First-principles data

* Cs3RbO2 (P-4m2): r2SCAN+rVV10 hole mass (harmonic mean over directions) 2.365 m_e
* SrBa2Te3 (#164), on the lattice of SrPb2Te3: mTASK hole mass (harmonic mean over directions) 0.401 m_e
* C10H4F2O2S (#62), at 3 GPa: r2SCAN+rVV10 hole mass (harmonic mean over directions) 3.990 m_e
* MgAl2O4 spinel (Fd-3m), -0.5% biaxial strain in the (110) plane: TASK (remark: doubtful) hole mass (harmonic mean over directions) 2.400 m_e
* Sr3V2O8 (C2), +1.6% biaxial strain in the (001) plane: SOGGA11 (remark: doubtful) hole mass (harmonic mean over directions) 3.042 m_e
* Ga2Al2B3As7 (#160): r2SCAN hole mass (harmonic mean over directions) 0.236 m_e
* KMg4Bi3 (#166): r2SCAN hole mass (harmonic mean over directions) 0.156 m_e
* La6BiSbSe6 (#8): r2SCAN hole mass (harmonic mean over directions) 0.441 m_e
* Sn6H14O5 (#5), at 3 GPa: r2SCAN+D3(BJ) hole mass (harmonic mean over directions) 1.178 m_e
* C18H16N2O4 (P-1), -2% biaxial strain in the (100) plane: r2SCAN+D3(BJ) (remark: doubtful) hole mass (harmonic mean over directions) 4.297 m_e
* defect chalcopyrite mercury gallium selenide (#82), +3% uniaxial strain along [001]: PBEsol hole mass (harmonic mean over directions) 0.211 m_e, energy relative to the unstrained cell 2.162 meV/atom, uniaxial stress, positive in tension 0.977 GPa
* BaGa2HfO6 (#148): r2SCAN hole mass (harmonic mean over directions) 1.808 m_e, shear modulus (Hill average) 48.18 GPa, Young's modulus (Hill average) 126.2 GPa, elastic constant C11 244.3 GPa, elastic constant C12 94.08 GPa
* cubic CaSiO3 perovskite (Pm-3m), at 6 GPa: N12 hole mass (harmonic mean over directions) 0.908 m_e
* ScSiNO2 (#74): PBEsol hole mass (harmonic mean over directions) 0.567 m_e
* C18H16Cl2N4O2S2 (#2): r2SCAN+D3(BJ) hole mass (harmonic mean over directions) 7.728 m_e
* Kr (krypton) (#225): HSE03 (remark: doubtful) hole mass (harmonic mean over directions) 2.869 m_e